compound & symmetry & system & functional & ⟨d$_{NN}$⟩ [angstrom] & N-site bond length averaged over the 6 nearest neighbours [angstrom] \\
\hline
Ti4NO & P2/m & on the lattice of Ti4CO & PBEsol & 2.085 & 2.083 \\